Computed values

Within r2SCAN ΔSCF on r2SCAN+rVV10 geometries, a C atom (bonded to 3 H and N; C-N 1.45 Å) of intact adsorbed HfCp(NMe2)3 on Mo(110) surface with a 1/2 ML (2×1) oxygen overlayer in threefold sites (coverage 0.89 per nm²) (remark: not checked against measurements; at best metastable, as a reacted form is lower; the hole is probably overscreened in this small cell) is found to have a core-level C 1s binding-energy shift (relative to C bonded to 3 H and N in gaseous HfCp(NMe2)3, after adding the adsorbate-free surface's work function) of -0.41 eV and a final-state (screening) part of the C 1s shift (relative to C bonded to 3 H and N in gaseous HfCp(NMe2)3, after adding the adsorbate-free surface's work function) of -1.49 eV.
Within PBEsol ΔSCF on r2SCAN+rVV10 geometries, a C atom (in CHO2; bonded to 2 O, and to Rh of the surface) of reacted HCOOH (split into CHO2 (on Rh) and H (on Rh)) on bare Rh(111) (coverage 1.01 per nm²) (remark: not checked against measurements; other products may be lower) is found to have a core-level C 1s binding-energy shift (relative to C bonded to H and 2 O in gaseous HCOOH, after adding the adsorbate-free surface's work function) of -3.43 eV.
A C atom (in C4H11N2, which has no bond to the surface; bonded to 2 N and C) of reacted N,N'-dimethylacetamidine (turned into C4H11N2 (with H from the slab, with no bond to the surface)) on low-cristobalite SiO2 (101) facet terminated by single silanols at 4.9/nm² (coverage 0.61 per nm²) was studied in HSE06 ΔSCF on r2SCAN+rVV10 geometries (remark: not checked against measurements; other products may be lower; less sure, as electrons probably drifted into a level that the hole pulls down), where its core-level C 1s binding-energy shift (relative to C bonded to 2 N and C in gaseous HMe-amd) equals 1.85 eV.
Within HSE06 ΔSCF on r2SCAN+rVV10 geometries, a C atom (bonded to 3 H and In; one of 3 alike) of intact adsorbed InMe3 on surface-hydroxylated (0001) α-Al2O3 (areal density of bridging OH = 15.3 nm⁻²) (coverage 0.73 per nm²) (remark: not checked against measurements) is found to have a core-level C 1s binding-energy shift (relative to C bonded to 3 H and In in gaseous InMe3) of -1.44 eV.
Within r2SCAN ΔSCF on r2SCAN+rVV10 geometries, a C atom (bonded to 3 H and Si; one of 2 alike) of intact adsorbed SiMe2(NMe2)2 on fluorinated monoclinic HfO2(-111) surface (18.3 F/nm²) (coverage 0.76 per nm²) (remark: not checked against measurements; the surface is metastable, as it has a lower form; a bond of the surface opens) is found to have a core-level C 1s binding-energy shift (relative to C bonded to 3 H and Si in gaseous SiMe2(NMe2)2) of 2.53 eV, an initial-state part of the C 1s shift (relative to C bonded to 3 H and Si in gaseous SiMe2(NMe2)2) of 3.22 eV and a final-state (screening) part of the C 1s shift (relative to C bonded to 3 H and Si in gaseous SiMe2(NMe2)2) of -0.69 eV.
Within r2SCAN ΔSCF on r2SCAN+rVV10 geometries, a C atom (in CH3; bonded to 3 H, and to 2 Ir of the surface; one of 2 alike) of reacted SiMe3(NHSiMe3) (split into C4H13NSi2 (on Ir) and 2 × CH3 (on Ir)) on bare Ir(111) (coverage 0.98 per nm²) (remark: not checked against measurements; other products may be lower) is found to have a core-level C 1s binding-energy shift (relative to C bonded to 3 H and Si in gaseous SiMe3(NHSiMe3), after adding the adsorbate-free surface's work function) of 0.51 eV, an initial-state part of the C 1s shift (relative to C bonded to 3 H and Si in gaseous SiMe3(NHSiMe3), after adding the adsorbate-free surface's work function) of 3.83 eV and a final-state (screening) part of the C 1s shift (relative to C bonded to 3 H and Si in gaseous SiMe3(NHSiMe3), after adding the adsorbate-free surface's work function) of -3.32 eV.
A C atom (in C2H6In; bonded to 3 H and In; one of 2 alike) of reacted InMe3 (split into C2H6In (on Al) and CH3 (on Al)) on pristine aluminum (111) substrate (coverage 0.91 per nm²) was studied in r2SCAN ΔSCF on r2SCAN+rVV10 geometries (remark: not checked against measurements; other products may be lower), where its core-level C 1s binding-energy shift (relative to C bonded to 3 H and In in gaseous InMe3, after adding the adsorbate-free surface's work function) equals -1.95 eV, its initial-state part of the C 1s shift (relative to C bonded to 3 H and In in gaseous InMe3, after adding the adsorbate-free surface's work function) equals 0.31 eV and its final-state (screening) part of the C 1s shift (relative to C bonded to 3 H and In in gaseous InMe3, after adding the adsorbate-free surface's work function) equals -2.26 eV.
Within r2SCAN ΔSCF on r2SCAN+rVV10 geometries, a C atom (bonded to 3 H and C; one of 3 alike) of intact adsorbed (2,4-dimethylpentadienyl)(ethylcyclopentadienyl)ruthenium on Ru(0001), with a quarter layer of O in hcp hollows (2×2) (coverage 0.99 per nm²) (remark: not checked against measurements; the hole is probably overscreened in this small cell) is found to have a core-level C 1s binding-energy shift (relative to C bonded to 3 H and C in gaseous Ru(EtCp)(dmpd), 1.51 Å from its heavy neighbour, after adding the adsorbate-free surface's work function) of -0.17 eV and a final-state (screening) part of the C 1s shift (relative to C bonded to 3 H and C in gaseous Ru(EtCp)(dmpd), 1.51 Å from its heavy neighbour, after adding the adsorbate-free surface's work function) of -1.65 eV.